Simulation summary

DFT-r2SCAN predicts that an O atom (bonded to 5 In; to 3 In without the defect; 2.55 Å from the defect) at an O vacancy with one H 2.4 Å away (charge -1; as H on metal; the missing O was bonded to 1 In and 2 Zn; the metals nearest to the vacant site are Zn at 1.5 Å, Zn at 1.6 Å, In at 2.4 Å, Zn at 2.8 Å and Zn at 2.9 Å) in amorphous In-Ga-Zn-O (In:Ga:Zn = 5:1:6) (remark: not checked against measurements; a learned potential made the glass; it may ionize in a larger cell; metals trap two of the electrons, and in HSE06 such forms are almost never as stable as charge +1; without the cell's charged background, about 0.2 eV higher per unit of positive charge; with the core hole its sign may differ) has an initial-state O 1s binding-energy shift (relative to its element's mean in the defect-free film) of -0.23 eV and an initial-state O 1s binding-energy shift (relative to the same atom without the defect) of 0.12 eV.
HISS gives Al on Si's site next to interstitial H in beta-Si3N4 (space group P63/m) (net spin 0 μB at charge 0 and 1 μB at charge -1, in a metastable form at charge 0) (remark: one charge is never the lowest (negative U); this method missed its lab check) a transition level above valence band (0/-1) of 5.13 eV and a transition level below conduction band (0/-1) of 1.49 eV.
transition-state theory on HSE06-D3(BJ) on r2SCAN+rVV10 geometries predicts that a single Si atom on freestanding pristine 1L h-BN (remark: not checked against measurements; bonds of the sheet break open; the atom probably desorbs more easily than it passes; assumes that the spin changes freely; rough, by a factor of ten or more; no tunnelling) has a log10 of the rate of crossing the barrier through the sheet in s⁻¹ (from where it lands, 25 °C) of -85.7 and a log10 of the rate of crossing the barrier through the sheet in s⁻¹ (from where it lands, 400 °C) of -31.7.
r2SCAN ΔSCF predicts that an O atom (neighbours Ga at 1.83 Å (which has 4 O), Zn at 2.03 Å (4 O), Zn at 2.03 Å (4 O), Zn at 2.11 Å (5 O)) in amorphous Ga-Zn-O with Ga:Zn = 1:2 (undefected host, quenched structure no. 3) (remark: not checked against measurements; a learned potential made the glass) has a core-level O 1s binding-energy shift (relative to its element's mean in the defect-free film) of 0.23 eV.
r2SCAN+rVV10 gives the (100) surface of Si0.5Ge0.5, reconstructed p(2×2) with buckled dimers and initially bare, after adsorbing 6.5 HF per square nanometre (1.23 nm^2 surface supercell) (remark: a rebuilt layer, which a real surface needn't reach; from a provisional projection; one random arrangement of the alloy) a mean H-Si ICOHP (added H bonded to 1 Si) of -6.13 eV and a mean H-Si bond order ICOBI (added H bonded to 1 Si) of 0.94.
r2SCAN molecular dynamics predicts that the recoil ejection of HfCl from the surface of a-HfO2 carrying 6.7 OH nm⁻², 3.3 nm⁻² of which were then replaced by Cl (HfCl (bridging ligands included) given a 14.33 eV kick normal to and out of the surface, 5 Hf-O, 1 Hf-Cl and 1 Cl-Hf bonds to the surface, Hf lying 3.39 Å below the top atom, 1.19 nm² lateral cell, 0 K, one MD run, desorbing fragment = kicked atoms with retained ligands, minus any that broke loose) (remark: may be off, as the trajectory didn't conserve energy well; a learned potential made the glass) has a rise of the departing fragment (at 14.8 fs) of 0.52 Å, a rise of the departing fragment (at 31.3 fs) of 1.01 Å, a rise of the departing fragment (at 52.3 fs) of 1.52 Å, a rise of the departing fragment (at 77.8 fs) of 2.01 Å, a rise of the departing fragment (at 107.8 fs) of 2.51 Å and a rise of the departing fragment (at 140.8 fs) of 3.01 Å.
binary-encounter-Bethe (BEB) theory on G0W0 levels//ωB97X-D3(BJ) predicts that gaseous AuF2 (name: gold difluoride) (remark: not checked against measurements) has an electron-impact ionization rate coefficient (Maxwellian electrons, kT = 2 eV) of 5.7e-17 m³/s, an electron-impact ionization rate coefficient (Maxwellian electrons, kT = 3 eV) of 7.2e-16 m³/s, an electron-impact ionization rate coefficient (Maxwellian electrons, kT = 5 eV) of 6.5e-15 m³/s and an electron-impact ionization rate coefficient (Maxwellian electrons, kT = 10 eV) of 4.2e-14 m³/s.
DFT-r2SCAN gives a Ga atom (bonded to 5 O; 3.58 Å from the defect) at interstitial H (charge +1; as a hydroxyl; nearest metals Ga at 2.5 Å, Ga at 2.6 Å, Ga at 2.6 Å, Ga at 2.7 Å and Ga at 3.3 Å) in amorphous Ga-Zn-O with Ga:Zn = 5:1 (remark: such values missed their lab check; a learned potential made the glass; includes a lasting rearrangement of the glass) a quadrupole coupling C_Q of ⁷¹Ga of 14.7 MHz and a field-gradient asymmetry η of 0.48.
r2SCAN+rVV10 predicts that a C atom (in CH3AlCl; bonded to 3 H and Al) of the adsorbed product of the step O-H* + AlMe2Cl → O-AlMeCl* + CH4 on hydroxylated m-ZrO2(-111) at a bridging OH coverage of 4.5 nm⁻² (surface coverage 0.75 nm⁻²) (remark: the product may have lower forms) has a shortest bond length C-H of 1.09 Å, a longest bond length C-H of 1.10 Å, a bond length C-Al of 1.95 Å and a height above the adsorbate-free surface's top heavy atom of 1.7 Å.
DFT-r2SCAN gives Pd migration by the interstitial mechanism in NbN (space group P-6m2) a Bader charge of Pd (in the lowest state) of -0.48 e, a magnetic moment of Pd (in the lowest state) of 0 μB, a relaxation volume (in the lowest state) of 23.2 Å³, a shortest Pd-N distance (in the lowest state) of 1.96 Å and a shortest Pd-Nb distance (in the lowest state) of 2.35 Å.
r2SCAN molecular dynamics gives one impact of a neutral 35 eV Ar atom on amorphous SiO2 bearing F, in a rearranged configuration (perpendicular incidence, target point 0.1 Å from the highest Si, line 0.89 Å from F lying 0.8 Å above the top and 0.10 Å from Si lying 0.4 Å below the top, substrate at 0 K) (remark: not checked against measurements; one trajectory, not a mean; a learned potential made the glass) a kinetic energy of the reflected Ar of 3.99 eV, a share of its energy that the reflected Ar keeps of 11.4 %, an exit angle of the reflected Ar (from the normal) of 63 degrees and a scattering angle of the reflected Ar (from its incident direction) of 117 degrees.
binary-encounter-Bethe (BEB) theory on G0W0 levels//ωB97X-D3(BJ) gives gaseous AlH2(SiH3) (name: dihydrido(silyl)aluminium) (remark: this method missed its lab check) a peak total electron-impact ionization cross section of 9.23 Å².
DFT-r2SCAN predicts that ZnTe (space group F-43m) (fully relaxed (111)[11-2] shear deformation) has a shear modulus (at small strain) of 20 GPa.
RPBE on rescaled r2SCAN geometries predicts that an excess boron atom in a-WN (single cell, highest barrier point of the minimum-energy percolating path, neighbor list N 1.43, W 2.11, 2.43, 2.55, 2.59, 2.69 Å, no zero-point correction) (remark: not checked against measurements; one hop may have a higher saddle; an unconverged hop may be higher; for H in metallic glasses such barriers are mostly above the measured ones; a learned potential made the glass) has an activation energy of permeation (per atom, from α-rhombohedral B) of 1.88 eV.
r2SCAN on r2SCAN+rVV10 geometries gives the reaction Si-O + H2 → Si-H + H-O of one molecule with one Si-O bond in La2Si2O7 in the amorphous state (one scissile bond of 1.64 Å chosen for a low-energy product, 4 O around the attacked Si, 1 Si and 2 La around the leaving O at 96° and 108° to the scissile bond) (remark: barely checked against measurements; a learned potential made the glass; other bonds change too; probably about 0.2 eV too low, to judge by coupled cluster on molecules; the search is unsure in glasses with a metal; the highest of 3 saddles; includes the molecule's move from another atom, where it may react more easily; a higher saddle may lie on the way) an activation barrier (from the molecule's lowest state beside the bond) of 1.24 eV.
PBEsol on HSE06 geometries predicts that interstitial H (charge -1; 4.2 Å into the orthorhombic Hf0.5Zr0.5O2 from the interface; nearest its centre are H at 0.0 Å, Zr at 1.9 Å and Hf at 2.0 Å) in a stack of o-Hf0.5Zr0.5O2(100) on a-SiO2 (remark: atoms' shifts narrowly missed their lab check; one small model of the interface; the alloy is an ordered stand-in) has an initial-state O 1s binding-energy shift caused by the defect (mean over 2 atoms 2.5 Å from the defect's centre) of -0.15 eV, an initial-state Zr 3d binding-energy shift caused by the defect (one atom 2.5 Å from the defect's centre) of -0.08 eV, an initial-state Zr 3d binding-energy shift caused by the defect (one atom 2.9 Å from the defect's centre) of -0.05 eV, an initial-state Zr 3d binding-energy shift caused by the defect (one atom 3.0 Å from the defect's centre) of -0.09 eV, an initial-state Hf 4f binding-energy shift caused by the defect (one atom 3.3 Å from the defect's centre) of -0.18 eV and an initial-state O 1s binding-energy shift caused by the defect (one atom 3.3 Å from the defect's centre) of -0.13 eV.
r2SCAN on HSE06 geometries gives an arsenic-for-oxygen substitution (As(O)) in bixbyite In2O3 (space group Ia-3) (charge +2, spin 1/2, about C1 symmetry, nucleus: In with 5 O at 2.09 to 2.24 Å and 1 As at 2.76 Å, 2.76 Å from the atom with the most spin) (remark: this charge is never the stable one) a quadrupole coupling eQVzz/h of ¹¹⁵In of 213 MHz and a net spin on the atom (in its Voronoi cell) of 0.039 electrons.
DFT (LDA) gives a CaTiO3-based perovskite alloy with 1 Bi on the Ca sublattice and 1 Sc on the Ti sublattice per 8 formula units (one special quasirandom structure, stress-free, space group P1, pseudo-cubic axes ordered a ≤ b ≤ c) (remark: not checked against measurements; the perovskite cell's tilts and polarity may come from its cation order; functionals disagree on how polar it is; includes local shifts around the defects) a mean polar displacement of Ti along a of 0.018 Å, a mean polar displacement of Ti along b of 0.026 Å and a mean polar displacement of Ti along c of 0.014 Å.
DFT-r2SCAN gives interstitial H (charge -1) in amorphous In-Ga-Zn-O (In:Ga:Zn = 1:1:4) (remark: not checked against measurements; a learned potential made the glass; without the cell's charged background, about 0.2 eV higher per unit of positive charge; with the core hole its sign may differ; some sites include a lasting rearrangement of the glass; most sites probably have a lower form) an initial-state O 1s binding-energy shift (averaged over the O within 4 Å of the defect, relative to the same atoms without it, mean over 24 sites) of -0.08 eV, an initial-state O 1s binding-energy shift (averaged over the O within 4 Å of the defect, relative to the same atoms without it, lowest of 24 sites) of -0.25 eV and an initial-state O 1s binding-energy shift (averaged over the O within 4 Å of the defect, relative to the same atoms without it, highest of 24 sites) of 0.10 eV.
binary-encounter-Bethe (BEB) theory on Hartree-Fock orbitals with an ωB97M-V threshold gives gaseous Hf(EtCp) (name: (ethylcyclopentadienyl)hafnium) (remark: not checked against measurements; its ionization threshold is unsure) an electron-impact ionization rate coefficient (Maxwellian electrons, kT = 2 eV) of 4.3e-15 m³/s and an electron-impact ionization rate coefficient (Maxwellian electrons, kT = 3 eV) of 1.7e-14 m³/s.
rev-vdW-DF2//r2SCAN+rVV10 predicts that the reaction O-H* + InMe2(dmp) → O-InMe(dmp)* + CH4 (first ligand exchange; dmp = 3-dimethylaminopropyl) on hydroxylated rutile SnO2(110) with 4.7 terminal OH and 4.7 bridging OH per nm² (periodic surface cell, 1.29 nm²) (remark: not checked against measurements; other bonds change too; sensitive to the slab's thickness) has a reaction energy (from the separated reactants to the separated products) of -1.67 eV, a reaction energy (from the separated reactants to the adsorbed products, before desorption) of -1.87 eV and a desorption energy of the gaseous product of 0.20 eV.
DD-r2SCAN predicts that a complex of a chlorine-for-carbon substitution and a scandium-for-silicon substitution (Cl(C)–Sc(Si)) in 4H-SiC (energetically preferred configuration in each charge state) (remark: not checked against measurements) has a lowest principal value of the elastic dipole (positive if it expands the crystal) (charge 0) of 17.0 eV, a middle principal value of the elastic dipole (positive if it expands the crystal) (charge 0) of 36.0 eV and a highest principal value of the elastic dipole (positive if it expands the crystal) (charge 0) of 39.8 eV.
DFT-r2SCAN predicts that Sb_W substitutional defect in amorphous W64B20N16 (average over sites) (remark: not checked against measurements; a learned potential made the glass) has a substitution energy (against bulk Sb and bulk W) of 2.86 eV.
CCSD(T)//ωB97X-D3(BJ) predicts that the reaction of SiH3OCH3 with H2 to form SiH4 and CH3OH in the gas phase has a reaction enthalpy at 298 K of 76.0 kJ/mol.
DD-PBE0 on r2SCAN geometries predicts that an added Ag atom in a-Ta2O5 (EF = Eg/2 above the VBM) (remark: not checked against measurements; a learned potential made the glass) has a most stable charge state of 1 e.
HSE06 ΔSCF on r2SCAN+rVV10 geometries predicts that a C atom (in C2H5Zn; bonded to 3 H and C) of the adsorbed product of the step ZnEt2 → ZnEt* + Et* on pristine (110) facet of rutile-type TiO2 (surface coverage 0.87 nm⁻²) (remark: its lab check passed, but had no case like this; the product may have lower forms) has a core-level C 1s binding energy (from the vacuum level of the adsorbate-free surface, calibrated to one measured line) of 290.13 eV.
PBEsol + defect scattering theory gives interstitial N next to a vacancy of Al in Al5W (space group P6322) (vacancy on the 6g Al site) (remark: not checked against measurements; only the initial slope, as a whole at.% may add far less; may not be converged with the cell's size; probably only metastable against splitting into two defects) a residual resistivity in the dilute limit (averaged over directions) of 30.1 μΩ cm per at.%.
DFT-PBEsol gives the band of the bend of CH bonded to two C and W (mixed with the C-C stretch of CH bonded to two C and W; bend of CH bonded to two C and two W; the 3rd highest in wavenumber of 7 such; one mode per cell) at the reacting site after the step aniline → NHPh* + H* (aniline dissociates at a bond to H) on clean W(110) surface (supercell cross-section 1.1 nm²) (remark: such values missed their lab check in r2SCAN+rVV10; the product may have lower forms) a harmonic wavenumber of 1037 cm-1.
ωB97M-V/SMD//B3LYP-D4 with no outer waters predicts that the aqueous [Bi(C2H7O7P2)(H2O)7]²⁺ ion (dodecahedral, singlet, ligand bound by 1 phosphoryl O, protonated at alcohol O and phosphoryl O ×3; ligand, in any protonation state: 1-hydroxyethane-1,1-diphosphonate) has an intrinsic atomic orbital charge on Bi of 1.83 e, an intrinsic atomic orbital charge on the 1-hydroxyethane-1,1-diphosphonate ligand of -0.56 e, a mean intrinsic atomic orbital charge per water ligand of 0.10 e and an intrinsic atomic orbital charge on the most positive H of 0.449 e.
RPBE//rev-vdW-DF2 gives SiH2I2(ads) → SiH2I(ads) + I(ads) on Si-terminated IrSi(011), axes b < a < c, at an Ir precoverage of 19.1 nm⁻² (cell cross-section 1.57 nm^2) (remark: the surface itself rearranges; the saddle is mainly another motion than the bond's breaking) an energy of the transition state relative to the gas-phase reactant of -0.11 eV.
harmonic transition-state theory on rev-vdW-DF2 gives the surface reaction (CH3)3CNH2(ads) → CH3C(CH2)(CH3)NH2(ads) + H(ads) on Cp-covered Rh(111) (1.9 Cp nm⁻²) (cell cross-section 1.57 nm^2) (remark: this method missed its lab check on clean surfaces' barriers; may be too fast, as any rise to the separated fragments isn't counted) a log10 of the forward rate constant in s⁻¹ (200 °C) of 5.3, a log10 of the forward rate constant in s⁻¹ (300 °C) of 6.5 and a log10 of the forward rate constant in s⁻¹ (400 °C) of 7.4.
one-shot HSE06 on r2SCAN+rVV10 orbitals and geometries predicts that an isolated slab with 6 metal-atom layers built from bulk P21/c Hf0.5Zr0.5O2 in the (001) orientation (alternate Hf and Zr planes, 2×1 cell, no passivation, 2 Ga for Hf and 1 V_O per 53 Å² of cell area, dopants in the topmost cation layer of the face with the lower vacuum level before doping) (remark: not checked against measurements) has a solution energy (taking up β-Ga2O3 and giving off monoclinic HfO2) of -0.169 eV per Ga.